Simulation summary

Compound  Symmetry  Theory  Result
vanadium tin antimonide (V₆SnSb)  No. 200  SevenNet-0 (machine-learned potential)  Hill shear modulus 46.48 GPa; VRH-averaged elastic modulus E 126.5 GPa; elastic stiffness coefficient c11 209.5 GPa; elastic stiffness coefficient c12 121.7 GPa; elastic stiffness coefficient c44 48.27 GPa; Poisson's ratio from the Hill-averaged bulk and shear moduli 0.360
intermetallic Ti₂VMo₂  No. 166  PET-OMAD-S (machine-learned potential)  Hill shear modulus 35.82 GPa; VRH-averaged elastic modulus E 100.3 GPa; elastic stiffness coefficient c11 206.7 GPa; elastic stiffness coefficient c12 150.6 GPa; elastic stiffness coefficient c13 137.4 GPa; elastic stiffness coefficient c33 233.1 GPa